{"compound": "C₂F₆Se", "space_group": "No. 11", "method": "HSE06+D3", "density [g/cm³]": 2.671, "mean distance to the nearest neighbour [Å]": 1.482, "β of the conventional cell [°]": 99.68, "shortest distance from C to its first shell of neighbours [Å]": 1.336, "longest distance from C to its first shell of neighbours [Å]": 1.484}
{"compound": "BaCuPb₂", "space_group": "No. 63", "system": "lattice parameters set to BaCuSn₂ values", "method": "HSE06", "calculated band gap [eV]": 0.0}
{"compound": "pyrochlore La₂Sn₂O₇", "system": "uniaxial [110] strain of -1.5%", "method": "HSE06", "calculated smallest direct gap [eV]": 4.518, "energy relative to the unstrained cell [meV/atom]": 2.416, "uniaxial stress, positive in tension [GPa]": -3.584, "experimental value": "unstrained La2Sn2O7 (pyrochlore, Fd-3m): band gap = 4.5 eV"}
{"compound": "Cd₄HfGeO₈", "space_group": "No. 12", "method": "r2SCAN", "density [g/cm³]": 7.286, "mean distance to the nearest neighbour [Å]": 2.033, "lattice constant a [Å]": 11.29, "lattice constant b [Å]": 6.356, "lattice constant c [Å]": 6.280, "β of the conventional cell [°]": 123.0}